[HISS] Ba4CaTe5, (11-20) film, about 10 Å thick ({110} on the underlying cubic axes), with Sr for the outermost Ba: electron affinity (EA) = 2.4 eV
[DFT (r2SCAN)] alpha-OsP4 [P21/c], (010) surface, 18.7 Å film: electron affinity (EA) = 4.9 eV
[DFT (r2SCAN)] orthorhombic ZnTe [No. 59], (100) surface, 8.6 Å thin film: electron affinity (EA) = 3.4 eV [expt.: ZnTe (F-43m): electron affinity = 3.5 eV (approximate value)]
[rev-vdW-DF2] monoclinic ScTaS₄ [No. 10], 2D form, 1-layer-thick film: electron affinity (EA) = 6.1 eV
[MS-PBEl] Rb2PdSSe [Cmc21], (100) surface, 3.7 Å film: electron affinity (EA) = 1.8 eV
[DFT (LDA)] monoclinic Ga₃AlN₂As₂ [No. 8], (010) surface, 3.5 Å thin film: electron affinity (EA) = 3.3 eV
[EV93] monoclinic In₂B₂As₃Sb [No. 8], (010) surface, 3.7 Å thin film: electron affinity (EA) = 3.5 eV
[DFT (r2SCAN)] monoclinic BiVO₄ [No. 5], (100) surface, 12.6 Å thin film: electron affinity (EA) = 4.8 eV
[MS1] InAlSe₃, neutral selenium vacancy (next to 1 Al) in a sheet, 45-atom supercell (remark: doubtful): electron affinity (EA) = 4.4 eV
[TASK] monoclinic In₂GaAlSe₆ [No. 15], (001) surface, 10.5 Å thin film: electron affinity (EA) = 3.9 eV
[vdW-DF3-opt2] SrCaMgAsSb [Cmc21], (110) surface, 8.7 Å film: electron affinity (EA) = 2.7 eV
[DFT (PBEsol)] Sr3SiO [Pnma], (100) surface, 14.1 Å film: electron affinity (EA) = 1.7 eV
[r2SCAN+SOC] hexagonal ZnWN₂ [No. 194], (112̄0) surface, 7.2 Å thin film: electron affinity (EA) = 3.6 eV
[r2SCAN+rVV10] SiSn [P63mc], (11-20) surface, 6.3 Å film, hydrogen-capped: electron affinity (EA) = 3.0 eV
[MS-PBEl] ScSeCl, sheet: electron affinity (EA) = 4.3 eV
[rev-vdW-DF2] orthorhombic Ge₂SSe [No. 26], 2D form, 1-layer-thick film: electron affinity (EA) = 3.5 eV